NiO2 (Pnma) | r2SCAN+U+rVV10 | bulk elastic modulus 177 GPa
Zn$_{2}$PdO$_{3}$ (No. 71), carriers: electrons | HSE06 with spin-orbit coupling where it matters, over all directions | conduction-band effective mass 0.45 m_e
RhIrSe$_{3}$ (No. 148), start: HSE06, carriers: holes | G₀W₀@HSE06 | hole mass m$_{h}$ at the G_0W_0 level (min. over directions) 0.48 m_e | one-shot GW effective mass of holes in the heaviest direction 0.58 m_e | assured DOS mass m$_{d}$* for holes from G₀W₀ 0.47 m_e | N$_{v}$*K* (holes, G_0W_0) 0.8 | assured Fermi surface complexity factor for holes from G0W0 0.8
NaC$_{4}$ (No. 71) | r2SCAN+rVV10, Reuss's bound at 300 K | bulk modulus in the Reuss approximation at T = 300 K from the r2SCAN meta-GGA 14.1 GPa
Sr2PrY2As4Br (P63/mmc) | r2SCAN+rVV10 | bulk elastic modulus 56 GPa
BiSiTe$_{3}$ (No. 148) | r2SCAN+rVV10 | D$_{calc}$ 6.12 g/cm3 | decomposition energy (negative if stable) -37 meV per atom | cohesive energy 3.20 eV per atom
AlSnF$_{5}$ (No. 19) | r2SCAN, of the electrons alone, at long wavelengths | refractive index 1.600 | birefringence magnitude 0.010
SrZn$_{4}$Ge (No. 187) | G₀W₀@r2SCAN | inelastic lifetime τ of 2 eV electrons in the G0W0 approximation 9.0 fs | inelastic mean free path of electrons at 2 eV from one-shot GW 7.6 nm | inelastic mean free path of electrons at 5 eV from one-shot GW 1.7 nm | G0W0 hole lifetime at 2 eV 6.5 fs | inelastic scattering length of holes at 2 eV in the G0W0 approximation 5.3 nm
CsHgGaSe$_{3}$ (No. 15) | HSE06 | computed E$_{g}$ 1.95 eV
NbW4Ge2Si8 (I4/mmm) | PBEsol | formation energy from the elements -0.41 eV per atom
MgNiP2O7 (Cc) | r2SCAN+U (remark: the magnetic order is undecided) | net spin moment 0.18 μ_B/atom
Sr$_{2}$Sn(210) surface (No. 62) | r2SCAN+rVV10 | E$_{surf}$ 0.72 J m-2
lead thiosilicate (No. 70) | r2SCAN+rVV10 | formation energy from the elements -0.71 eV per atom
MgGa$_{4}$Se$_{7}$(011) surface (No. 44) | r2SCAN | E$_{surf}$ 0.38 J m-2
NiPtPb$_{2}$ (No. 164) | r2SCAN | net spin moment 0.00 μ_B/atom
OsWRe2O12 (R-3m) | r2SCAN | formation energy from the elements -1.74 eV per atom